Simulation summary

[DFT (PBEsol)] Pd3Ag4 [Immm], (100) surface, 4.2 Å film: work function φ = 4.57 eV
[rev-vdW-DF2] Mg6RhAg(100) [I4/mmm], 6.8 Å thick layer: work function φ = 4.03 eV